{"compound": "Li3PbSb3Te7", "space_group": "#146", "method": "r2SCAN+rVV10", "electron effective mass for density of states calculations [mₑ]": 1.47, "effective electron mass mn* in the direction of lowest mass [mₑ]": 0.15, "maximum directional electron effective mass [mₑ]": 0.25, "splitting between the lowest and next conduction bands at the conduction band minimum [eV]": 0.29, "hole density-of-states effective mass [mₑ]": 1.14, "hole effective mass in the lightest direction [mₑ]": 0.26}
{"compound": "sulvanite-type Cu3TaS4", "method": "r2SCAN", "electron effective mass for density of states calculations [mₑ]": 2.95, "effective electron mass mn* in the direction of lowest mass [mₑ]": 1.26, "maximum directional electron effective mass [mₑ]": 1.26, "splitting between the lowest and next conduction bands at the conduction band minimum [eV]": 0.67, "hole density-of-states effective mass [mₑ]": 2.29, "hole effective mass in the lightest direction [mₑ]": 0.99}
{"compound": "RbFeSeS", "space_group": "#71", "method": "r2SCAN+rVV10", "electron effective mass for density of states calculations [mₑ]": 8.26, "effective electron mass mn* in the direction of lowest mass [mₑ]": 3.17, "maximum directional electron effective mass [mₑ]": 37.33, "splitting between the lowest and next conduction bands at the conduction band minimum [eV]": 0.13, "hole density-of-states effective mass [mₑ]": 2.00, "hole effective mass in the lightest direction [mₑ]": 0.47}
{"compound": "KCaI3", "space_group": "#62", "method": "r2SCAN+rVV10", "electron effective mass for density of states calculations [mₑ]": 1.09, "effective electron mass mn* in the direction of lowest mass [mₑ]": 0.40, "maximum directional electron effective mass [mₑ]": 4.88, "splitting between the lowest and next conduction bands at the conduction band minimum [eV]": 0.08, "hole density-of-states effective mass [mₑ]": 1.71, "hole effective mass in the lightest direction [mₑ]": 0.77}
{"compound": "Zn2InSbO6", "space_group": "R3", "method": "r2SCAN", "electron effective mass for density of states calculations [mₑ]": 0.23, "effective electron mass mn* in the direction of lowest mass [mₑ]": 0.23, "maximum directional electron effective mass [mₑ]": 0.24, "splitting between the lowest and next conduction bands at the conduction band minimum [eV]": 4.57, "hole density-of-states effective mass [mₑ]": 8.28, "hole effective mass in the lightest direction [mₑ]": 3.31}
{"compound": "TlMg2TaO6", "space_group": "R3", "method": "r2SCAN", "electron effective mass for density of states calculations [mₑ]": 0.52, "effective electron mass mn* in the direction of lowest mass [mₑ]": 0.42, "maximum directional electron effective mass [mₑ]": 0.88, "splitting between the lowest and next conduction bands at the conduction band minimum [eV]": 3.24, "hole density-of-states effective mass [mₑ]": 3.83, "hole effective mass in the lightest direction [mₑ]": 1.57}
{"compound": "Tl2In2SeS3", "space_group": "#164", "method": "r2SCAN+rVV10", "electron effective mass for density of states calculations [mₑ]": 0.86, "effective electron mass mn* in the direction of lowest mass [mₑ]": 0.33, "maximum directional electron effective mass [mₑ]": 0.38, "splitting between the lowest and next conduction bands at the conduction band minimum [eV]": 0.22, "hole density-of-states effective mass [mₑ]": 1.32, "hole effective mass in the lightest direction [mₑ]": 0.15}
{"compound": "InS", "space_group": "#139", "method": "r2SCAN+rVV10", "electron effective mass for density of states calculations [mₑ]": 0.83, "effective electron mass mn* in the direction of lowest mass [mₑ]": 0.14, "maximum directional electron effective mass [mₑ]": 0.95, "splitting between the lowest and next conduction bands at the conduction band minimum [eV]": 4.08, "hole density-of-states effective mass [mₑ]": 0.73, "hole effective mass in the lightest direction [mₑ]": 0.22, "experimental value": "InS (orthorhombic, Pnnm): electron mass 0.4 m_e"}
{"compound": "ICl", "space_group": "#14", "method": "r2SCAN+rVV10", "electron effective mass for density of states calculations [mₑ]": 3.63, "effective electron mass mn* in the direction of lowest mass [mₑ]": 1.06, "maximum directional electron effective mass [mₑ]": 5.05, "splitting between the lowest and next conduction bands at the conduction band minimum [eV]": 0.06, "hole density-of-states effective mass [mₑ]": 4.84, "hole effective mass in the lightest direction [mₑ]": 1.79}
{"compound": "BiCl3", "space_group": "#167", "method": "r2SCAN+D4", "electron effective mass for density of states calculations [mₑ]": 1.35, "closest approach in energy of the next band to the lowest conduction band in the vicinity of the CBM [eV]": 0.00, "effective electron mass mn* in the direction of lowest mass [mₑ]": 0.54, "maximum directional electron effective mass [mₑ]": 0.58, "splitting between the lowest and next conduction bands at the conduction band minimum [eV]": 0.76, "hole density-of-states effective mass [mₑ]": 0.43}
{"compound": "Pb2ZrTiO6", "space_group": "#107", "method": "r2SCAN", "electron effective mass for density of states calculations [mₑ]": 2.25, "effective electron mass mn* in the direction of lowest mass [mₑ]": 0.68, "maximum directional electron effective mass [mₑ]": 35.42, "splitting between the lowest and next conduction bands at the conduction band minimum [eV]": 0.81, "hole density-of-states effective mass [mₑ]": 1.00, "hole effective mass in the lightest direction [mₑ]": 0.47}
{"compound": "cubic CsSnBr3", "method": "r2SCAN+rVV10", "electron effective mass for density of states calculations [mₑ]": 0.76, "effective electron mass mn* in the direction of lowest mass [mₑ]": 0.27, "maximum directional electron effective mass [mₑ]": 0.27, "splitting between the lowest and next conduction bands at the conduction band minimum [eV]": 0.00, "hole density-of-states effective mass [mₑ]": 0.05, "hole effective mass in the lightest direction [mₑ]": 0.05}
{"compound": "GaAsCl", "space_group": "#164", "method": "r2SCAN+rVV10", "electron effective mass for density of states calculations [mₑ]": 0.48, "effective electron mass mn* in the direction of lowest mass [mₑ]": 0.11, "splitting between the lowest and next conduction bands at the conduction band minimum [eV]": 1.01, "hole density-of-states effective mass [mₑ]": 1.61, "hole effective mass in the lightest direction [mₑ]": 0.43, "highest hole effective mass in any crystal direction [mₑ]": 14.97}
{"compound": "Ga2Al2SbAs3", "space_group": "#42", "method": "r2SCAN+rVV10", "electron effective mass for density of states calculations [mₑ]": 0.16, "effective electron mass mn* in the direction of lowest mass [mₑ]": 0.11, "maximum directional electron effective mass [mₑ]": 0.28, "splitting between the lowest and next conduction bands at the conduction band minimum [eV]": 1.45, "hole density-of-states effective mass [mₑ]": 0.91, "hole effective mass in the lightest direction [mₑ]": 0.31}
{"compound": "CdCl2-type NiI2", "method": "r2SCAN+rVV10", "electron effective mass for density of states calculations [mₑ]": 5.91, "effective electron mass mn* in the direction of lowest mass [mₑ]": 1.18, "maximum directional electron effective mass [mₑ]": 13.99, "splitting between the lowest and next conduction bands at the conduction band minimum [eV]": 0.45, "hole density-of-states effective mass [mₑ]": 3.97, "hole effective mass in the lightest direction [mₑ]": 1.12}
{"compound": "Ac2MgGeO6", "space_group": "Fm-3m", "method": "r2SCAN", "electron effective mass for density of states calculations [mₑ]": 0.74, "effective electron mass mn* in the direction of lowest mass [mₑ]": 0.47, "maximum directional electron effective mass [mₑ]": 0.47, "splitting between the lowest and next conduction bands at the conduction band minimum [eV]": 0.00, "hole density-of-states effective mass [mₑ]": 12.53, "hole effective mass in the lightest direction [mₑ]": 1.89}